Simulation summary

SrZrO3 (perovskite, 8 f.u.) with Ga-for-Zr substitution (×1) and interstitial H (×1), most favorable arrangement found, cell and ions relaxed, space group P1, pseudo-cubic axes with a ≤ b ≤ c, monodomain fixed-strain response at 0 K by r²SCAN+rVV10 with PBEsol's Born charges and ε∞ (remark: this method missed its lab check; the cell is polar, so this may be a frozen ferroelectric's response) => average static dielectric constant 32.1, total (electronic + ionic) dielectric constant along a 29.5, εb(0) 30.8, static dielectric tensor component εcc 35.8
O_i near the SiO2/Si(001) interface in model 2, 2.4 Å into the Si from interface 1, bonded to 2 Si at charge 0 by HSE06 hybrid DFT (remark: one site in one model) => net spin magnetic moment in charge state 0 0.00 μ_B, length of the shortest bond formed by the O atom, with Si, charge state 0 1.646 angstrom, Q(O) from IAO analysis, charge state 0 -0.91 e
extra Ti atom in amorphous SiOₓ with x = 1.5, charge state 0, ground-state site in each structural model, averaged over models by r2SCAN meta-GGA (remark: the glass is a bond-switching model) => total spin moment M_tot 2 μ_B
C (Fd-3m), O on C's site next to Sn on C's site, charge +1, spin 1/2, about Cs symmetry, nucleus: C with 4 C at 1.53 to 1.55 Å, 2.35 Å from the atom with the most spin by r²SCAN on HSE06 geometries => local spin population from Voronoi analysis 0.024 electrons
gaseous Hf(OB(OSiH3)2)Cl3 by ωB97X-D3(BJ) => dipole moment 4.49 D
aqueous HF/HCl etching of the B–O bond of BF2-OSi(OH)3 (borosilicate glass cluster model), associative alternative to the most favorable pathway found, 1 M etchant as a preformed complex, 3 added explicit waters by PBE0-D3(BJ)/SMD//B3LYP-D4 (remark: this method missed its lab check; rough, as a constrained structure stands in for a saddle) => free energy of activation ΔG_act (25 °C, max. rise from reactants or any prior minimum) 73.1 kJ mol⁻¹
h-BN (P6_3/mmc, no. 194), C_N, total magnetization (μB): 0 for q = +1, 1 for q = 0 by r2SCAN meta-GGA (remark: one charge would lose its carrier to a band) => total mass-weighted distortion ΔQ (+1/0) 0.44 amu^½ Å, peak atomic displacement for the +1/0 charge-state pair 0.03 angstrom
In-Ga-Zn oxide (amorphous, 3:2:1 metal atomic ratio), O atom (bonded to 3 In; 3.19 Å from the defect) at an O vacancy (charge +2; the missing O was bonded to 1 In and 2 Ga; nearest metals Ga at 1.9 Å, Ga at 2.1 Å, In at 2.1 Å, In at 3.3 Å and Ga at 3.5 Å) by r2SCAN meta-GGA (remark: not checked against measurements; a learned potential made the glass; includes a lasting rearrangement of the glass; without the cell's charged background, about 0.2 eV higher per unit of positive charge; with the core hole its sign may differ) => initial-state O 1s core-level binding energy shift relative to the O average in the defect-free film -0.01 eV, initial-state oxygen 1s core-electron binding energy minus that of the same atom without the defect 0.20 eV
Si DB backed by three C atoms near the 4H-SiC(11-20)/SiO2 interface, 0.8 Å into the 4H-SiC from interface 1, total charge 0, reaction: Si-H + H′2 → Si-H′ + HH′ by r²SCAN + transition-state theory with a kT/h prefactor (remark: one path at one site in one model; an end point may not be fully relaxed; the path dips below its end; the products have a lower arrangement; the same calculation in HSE06 missed its lab check) => log10 k_−1 (k_−1 in s⁻¹, reverse step, ZPE-corrected) at 125 °C -19.0, log10 k_−1 (k_−1 in s⁻¹, reverse step, ZPE-corrected) at 400 °C -5.7
intermediate, Si-N cleavage in Si(NHSiH3)2(NH2)-NH2 by H2F3⁻ (aq), SiN_x cluster model, 3 further explicit waters, etchant at 1 mol/L, associative path; at this point: adduct by ωB97M-V/SMD//B3LYP-D4 => WBI(Si–N_leaving) 0.43, IAO partial charge of the central Si 1.75 e, partial charge on the leaving nitrogen from intrinsic atomic orbital analysis -0.77 e, WBI of the newly formed Si–F bond 0.45
O vacancy complexed with NH near the o-Hf0.5Zr0.5O2(100)/a-SiO2 heterointerface, 0.3 Å from interface 1, on the orthorhombic Hf0.5Zr0.5O2 side by r2SCAN meta-GGA (remark: one site in one model; the passivant doesn't stay bonded at the defect; the defect moves or rebonds away from this site; includes a wider rearrangement of the stack; its depth differs with its charge; the same calculation in HSE06 missed its lab check) => defect charge transition energy (+5/+4) above the valence band edge of orthorhombic Hf0.5Zr0.5O2 0.58 eV, defect charge transition energy (+4/0) above the valence band edge of orthorhombic Hf0.5Zr0.5O2 1.06 eV
bare AlN(10-10), band of the Al-N stretch of N bonded to Al and two C (one mode per cell) at the reacting site after the step Hf(NMe2)4 → Hf(NMe2)3* + NMe2*, cell area 0.9 nm² by r²SCAN+rVV10 (remark: the product may have lower forms; less sure, as it couples to atoms that were held) => relative weight of the specified vibration in the band 41 %
amorphous indium-zinc oxide (5:1 In:Zn), O atom (bonded to 2 In and 1 Zn at 1.95 to 2.15 Å), melt-quench model no. 7, without defects by LAK on r²SCAN geometries (remark: such values missed their lab check; a learned potential made the glass) => ¹⁷O quadrupole coupling constant (C_Q) -3.19 MHz
bare Rh(111), reaction Cl* + AlMe2* → AlMe2Cl (ligand's removal by a reducing agent's fragment; following AlMe2Cl → AlMe2* + Cl*; the grafted Al is bonded to three Rh of the surface), 0.99 nm² cell by rev-vdW-DF2//r²SCAN+rVV10 (remark: not checked against measurements; its electronic state is in doubt; r2SCAN+rVV10's magnetism here may be an artefact) => reaction energy to the separated products 2.20 eV, surface reaction energy excluding product desorption 0.14 eV, E_des of the gaseous product 2.06 eV
reaction Ni(CH2CHCH2)(Cp)* → Ni(CH2CHCH2)* + (Cp)* on Si-terminated NiSi2(111) precovered with 5.2 I per nm², surface cell area 1.15 nm² by harmonic transition-state theory on rev-vdW-DF2 (remark: this method missed its lab check on clean surfaces' barriers; any barrier to entering the layer is left out; DFT didn't follow the whole path; may be too fast, as any rise to the separated fragments isn't counted) => log₁₀ of the reaction probability per gas-surface collision at 300 °C, without blocking by the layer -5.7
Si3H8 on Si-terminated tetragonal MoSi2(112) with 6.5 preadsorbed Br atoms per nm², surface cell area 1.24 nm² by RPBE//rev-vdW-DF2 (remark: the same calculation in rev-vdW-DF2 missed its lab check on clean surfaces; the surface itself rearranges; the layer has a lower arrangement that the search missed) => adsorption energy, with more negative values meaning stronger binding 0.32 eV, ΔE_ads relative to the clean surface (positive = weaker adsorption) 0.05 eV
C diffusion along the Σ13 (510)[001] symmetric tilt grain boundary in fcc Cu by GGA-PBEsol (remark: the same calculation in r2SCAN missed its lab check) => E_seg relative to the most stable bulk Cu site (negative = bound) -0.99 eV
Ni in place of one Mo atom 3.0 Å below the Mo(100) surface by rev-vdW-DF2 (remark: this method missed its lab check on pure metals) => substitution energy relative to bulk Mo and ferromagnetic bulk Ni 0.90 eV
(101) surface of α-cristobalite SiO2 with 4.9 Q³ silanols/nm², band of the rock of CH3 bonded to C (mixed with the C-C stretch of CH3 bonded to C; the 3rd highest in wavenumber of 5 such; 6 modes per cell) at the reacting site after the step O-H* + Hf(OiPr)4 → O-Hf(OiPr)3* + iPrOH, cell area 1.6 nm² by r²SCAN+rVV10 (remark: not checked against measurements; the product may have lower forms) => infrared band strength per cell for out-of-plane polarisation 0.7 km/mol
gaseous (CH2SiCl2)2, name: 1,1,3,3-tetrachloro-1,3-disilacyclobutane by binary-encounter-Bethe (BEB) theory on G0W0 levels//ωB97X-D3(BJ) (remark: not checked against measurements) => electron-impact ionization rate constant (Maxwellian EEDF, Te = 2 eV) 4.1e-16 m³/s, electron-impact ionization rate constant (Maxwellian EEDF, Te = 3 eV) 4.1e-15 m³/s, electron-impact ionization rate constant (Maxwellian EEDF, Te = 5 eV) 3.1e-14 m³/s, electron-impact ionization rate constant (Maxwellian EEDF, Te = 10 eV) 1.7e-13 m³/s
H/Si(111) at a coverage of one H on every top-layer Si atom, etch step (*Si)GeH2(OH) + HF(g) + H2O(g) → *SiH + GeH2F(OH)(g) + H2O(g) (HF breaking the last Ge-Si back bond, with H2O as the proton's relay), 1.15 nm² surface cell by HSE06-D3(BJ)//r²SCAN+rVV10 (remark: its k-points omit Γ, so the gap may be too wide; the reference surface relaxed to a lower form; the saddle covers only part of the step) => calculated band gap of the thin slab at the transition state, including surface states 1.83 eV
F_O defect in a-In-Ga-Zn-O with a cation ratio of In:Ga:Zn = 3:1:2 by HISS (remark: a learned potential made the glass; not checked against measurements; the sites that gave a value needn't be typical; some of the neutral vacancies are shallow in r2SCAN, and may ionise in a larger cell) => standard deviation over sites of the Fermi level, counted upwards from the conduction band minimum, at which the ion takes two electrons and parts into a neutral O vacancy and a distant ion (charge +1) 0.32 eV
O vacancy near the amorphous-Al2O3/bixbyite-In2O3(001) interface, 3.0 Å into the amorphous Al2O3 from interface 1, at a site bonded to 3 Al, Fermi level at the VBM of bixbyite In2O3, against O2 molecules by HSE06 hybrid DFT (remark: one site in one model; not converged with the cell's size; a lower structure may be missing; not checked against measurements) => formation energy, charge state +2 -1.88 eV
the second transition state in the aqueous cleavage of the Ge-Si bond of GeH2F-SiH3 (a cluster model of SiGe) by F⁻, 3 further explicit waters, etchant at 1 mol/L, direct path with no adduct; at this point: H transfer by ωB97M-V/SMD//B3LYP-D4 => IAO partial charge of the central Ge 1.25 e, partial charge on the leaving silicon from intrinsic atomic orbital analysis -0.06 e